DFT results

Formula	Symmetry	Case	Method	Remark	Surface energy relative to the bulk and H2 molecules [J/m²]
4H-Ge (0001) surface	-	19.7 Å layer with hydrogen surface passivation	MACE-MPA-0 (machine-learned potential)	-	0.295
R8 Si (10-10) surface	-	6.1 Å layer with hydrogen surface passivation	PW91	doubtful: it includes the strain energy of another functional's geometry	-0.033
zinc-blende SiGe (1 1 0) surface	-	5.9 Å layer with hydrogen surface passivation	PW91	doubtful: it includes the strain energy of another functional's geometry	0.201
4H-SiC	P63mc	(10-10) surface, 8.0 Å film, hydrogen-capped	RPBE+D3	doubtful: it includes the strain energy of another functional's geometry	0.205